Calculated properties

Formula	Symmetry	Functional	Remark	Result
In2CaO4	Cmcm	HSE06	-	electronic permittivity 4.02; refractive index 2.01; birefringence 0.053; reflectance below the gap 0.112; electronic polarisability 10.6 Å³ per formula unit
Sb2TeS2	R-3m	r²SCAN and r²SCAN+rVV10	has imaginary modes	electronic permittivity 20.6; refractive index 4.54; birefringence 1.600; reflectance below the gap 0.409; electronic polarisability 27.9 Å³ per formula unit; highest polar longitudinal frequency 241 cm-1